First-principles data

Task: estimate the r2SCAN+rVV10 result for the reaction [C2H4S2]H* + HfCl4 → [C2H4S2]HfCl3* + HCl at a full inhibitor layer of 1,2-ethanedithiol (bound by ethanedithiol + OH* → C2H5S2* + H2O; 3.3 per nm²), less one molecule per cell, on amorphous HfO2 with 6.7 OH/nm² (1.19 nm² cell) (remark: one patch of a glass that a learned potential made).
Answer: Bader charge of the reacting S atom at the transition state -0.62 e, Bader charge of the reacting H atom at the transition state 0.34 e, Bader charge of the reacting Hf atom at the transition state 2.37 e and Bader charge of the reacting Cl atom at the transition state -0.41 e

Q: What does r2SCAN+rVV10 give for the reaction C8H17S* + H2 → OctSH + H* at a full inhibitor layer of 1-octanethiol (bound by OctSH → C8H17S* + ½ H2; 6.1 per nm²) on bare copper(111) (1.48 nm² cell)?
A: The Bader charge of the reacting S atom at the transition state is -0.33 e.

Q: What does r2SCAN+rVV10 give for the reaction [C2H5S2]* + Ru(tmm)(CO)3 → [C2H5S2]Ru(tmm)(CO)2* + CO (Ru(tmm)(CO)3 = tricarbonyl(trimethylenemethane)ruthenium) at a full inhibitor layer of 1,2-ethanedithiol (bound by ethanedithiol → C2H5S2* + ½ H2; 3.4 per nm²) on bare TiN(100) (1.78 nm² cell) (remark: an unconfirmed saddle; its electronic state is in doubt; the reference layer relaxed to a lower form)?
A: The Bader charge of the reacting S atom at the transition state is -0.51 e, the Bader charge of the reacting Ru atom at the transition state is 0.83 e and the Bader charge of the reacting C atom at the transition state is 1.15 e.